ordered In0.25Al0.75N [No. 160], +3.6% equibiaxial strain in (0001) by DD-r2SCANH → calculated direct band gap 3.054 eV
Cu2CdSnSeS3 [No. 8] by r2SCAN+D3(BJ)+SOC → ΔE_mix vs. I-42m Cu2CdSnSe4 and I-42m Cu2CdSnS4 2.460 meV atom⁻¹
BaGeSb [No. 187] by HSE06 → cell volume per atom 33 A^3/atom
ZnIn2Se4 (zinc indium selenide) [No. 111], +2% equibiaxial strain in (001) by LDA (remark: without LO-TO splitting) → highest optical phonon frequency at Γ 229 1/cm
Cu2Sb-type MnAlGe [P4/nmm], -1% uniaxial strain along [001] by WC → net spin moment 0.7 μ_B/atom; vs lab value: unstrained MnAlGe (Cu2Sb type, P4/nmm): saturation moment per atom = 0.567 μB (spontaneous moment)
SrNiBr6 [No. 166] by PET-MAD-S 1.6 (machine-learned potential) → isotropic shear modulus μ (Hill approximation) 7.07 GPa, Young's modulus E in the Hill approximation 18.69 GPa, C11 15.61 GPa, C12 11.03 GPa, C13 18.35 GPa, C33 71.44 GPa
NiPt3Si8 [No. 221] by PBEsol → cell volume per atom 15 A^3/atom
Rh2Cu3 [No. 139], under 16 GPa by HSE06 → lowest optical phonon frequency at Γ (imaginary shown as negative) 105.5 1/cm
La2CdSi2 [No. 71] by PET-OMAD-S (machine-learned potential) → enthalpy of formation -0.6 eV/atom
TaZrCrRu [No. 99] by HSE06 → enthalpy of formation -0.2 eV/atom
MnCd3O4 [No. 47] by r²SCAN → net spin moment 0.0 μ_B/atom
SrMg2P2 [No. 164], +2.4% strain along [0001], no Poisson relaxation by N12-SX → calculated band gap Eg 2.1 eV